With r²SCAN with HSE06 band edges, we obtain for Zn on In's site in CuZn3InS5 in P1 (site 1a at 0.5 0.06 0.8, in the growth that favours it most) a formation energy with Fermi level at valence band top (charge 0) of 0.94 eV and a formation energy with Fermi level at valence band top (charge -1) of 1.08 eV. Calculations on magnesium incorporated on the indium sublattice in In2BaO4 in P21/c, No. 14 (crystallographic site 4e, x/a = 0.08, y/b = 0.24, z/c = 0.19) with r²SCAN with HSE06 band edges (remark: further charges may be stable) yield a unpaired electrons (charge +2) of 1, a unpaired electrons (charge 0) of 1 and a unpaired electrons (charge -1) of 0.00. With r²SCAN with HSE06 band edges, we obtain for interstitial oxygen in ordered W0.5Mo0.5O3 in Amm2, No. 38 a zero phonon line (electron capture at charge +1) of 1.40 eV, a relaxation energy (electron capture at charge +1) of 1.39 eV, a mean phonon energy (electron capture at charge +1) of 52 meV and a classical barrier to nonradiative capture (electron capture at charge +1) of 0.00 eV. Calculations on the neutral phosphorus vacancy in CrVO4-type thallium(III) phosphate (under phosphorus-rich conditions) with r²SCAN yield a unrelaxed formation energy of 15.98 eV and a change of net moment of 1 μB. With HSE, we obtain for interstitial H in BaCu2GeS4 in P3121 a transition level above valence band (+1/-1) of 1.12 eV and a transition level below conduction band (+1/-1) of 1.27 eV. With r²SCAN, we obtain for a monoclinic lanthanum disulfide(10-1) slab (La termination above S) a surface energy of 0.80 J/m2. Calculations on carbon incorporated on the nitrogen sublattice paired with carbon incorporated on the nitrogen sublattice in disilicon dinitride oxide (Si2N2O) in Cmc21, No. 36 with HSE yield a transition level above valence band (+2/0) of 0.61 eV, a transition level below conduction band (+2/0) of 6.00 eV, a transition level above valence band (0/-1) of 2.49 eV, a transition level below conduction band (0/-1) of 4.12 eV, a transition level above valence band (-1/-2) of 3.69 eV and a transition level below conduction band (-1/-2) of 2.91 eV. With r²SCAN+rVV10 with HSE06 band edges, we obtain for nitrogen incorporated on the phosphorus sublattice in ordered Sr0.5Ca0.5P in P-62m, No. 189 (4h site at (1/3, 2/3, 0.31), under growth conditions most favorable to the defect) (remark: further charges may be stable) a formation energy with Fermi level at valence band top (charge +2) of 2.48 eV, a formation energy with Fermi level at valence band top (charge +1) of 1.77 eV and a formation energy with Fermi level at valence band top (charge 0) of 2.06 eV. With r²SCAN, we obtain for the neutral oxygen vacancy in Ga10PdSr3O20 in C2/m, No. 12 (under O-rich conditions, 4i site with fractional coordinates 0.43, 0, 0.6) a defect formation energy of 2.79 eV. Calculations on a MoIn6O12(0001) slab in R-3, No. 148 (3 O termination above 3 O and 3 In, from the bulk band edges) with HSE yield an ionization energy of 8.00 eV. Calculations on a calcite-type gallium borate(10-11) slab in R-3c, No. 167 (a half layer of BO termination above O) with r²SCAN yield a filled surface states above valence top of 0.38 eV, an empty surface states below conduction bottom of 0.40 eV and a tensile surface stress averaged over directions of 0.2 N/m. Calculations on Rb on In's site in Cs2RbInP2 in Ibam with r²SCAN+rVV10 with HSE06 band edges (remark: further charges may be stable) yield a transition level above valence band (+2/+1) of 0.07 eV, a transition level below conduction band (+2/+1) of 1.48 eV, a transition level above valence band (-1/-2) of 0.98 eV and a transition level below conduction band (-1/-2) of 0.57 eV. Calculations on the (001) surface of CuSn2Sb3 in Cc (ending in Sb over 2 Sb and, on the other side, ending in Cu over 2 Sn) with r²SCAN+rVV10 yield a mean surface energy of 0.64 J/m² and a mean tensile surface stress averaged over directions of 0.9 N/m. With r²SCAN, we obtain for a Pt2SrGe2(101) slab in P4/nmm, No. 129 (a half layer of Sr termination above PtGe) a work function of 2.97 eV. Calculations on the silicon vacancy paired with the nitrogen vacancy in beta-silicon nitride in P63/m, No. 176 with HSE (remark: another spin is within 0.1 eV) yield a net spin moment (charge +2) of 3 μB. Calculations on the (100) surface of Sc2IrO6 in P42/mnm (ending in O over 2 O) with r²SCAN yield an outer atoms move out from slab middle (O) of 0.06 Å.